Computed values

## amorphous InGaZnO4 of low density (5.53 g/cm³), In atom (bonded to 5 O; 3.45 Å from the defect) at interstitial H (charge -1; as H on metal; nearest metals In at 1.8 Å, In at 2.1 Å, Zn at 2.9 Å, In at 3.4 Å and In at 3.5 Å)
HSE06 on r2SCAN geometries results
remark: such values missed their lab check, which had only other elements; a learned potential made the glass; usually not the lowest form at this charge; the sign means little, as η is near 1
quadrupole coupling C_Q of ¹¹⁵In: 246 MHz